Calculated properties

When BaPd(PO4)2 in C2/m (at 300 K) is calculated with r2SCAN meta-GGA, the frequency below which heat is carried (50%) is 73 cm-1.

When Sr4Zn6F19 in I23 (at 300 K) is calculated with r2SCAN meta-GGA, the frequency below which heat is carried (50%) is 46 cm-1 and the frequency below which heat is carried (90%) is 113 cm-1.